Calculated properties

At the ωB97M-V without VV10//ωB97X-D3(BJ) level, gaseous WF4(OH) (name: tetrafluoro(hydroxo)tungsten) (remark: not checked against measurements) shows a mean static electronic polarizability ⟨α⟩ of 6.86 Å³. According to ωB97M-V without VV10//ωB97X-D3(BJ), gaseous SnMe3(dmae) (name: (2-dimethylaminoethoxo)trimethyltin) (remark: not checked against measurements) has a mean static electronic polarizability ⟨α⟩ of 20.8 Å³.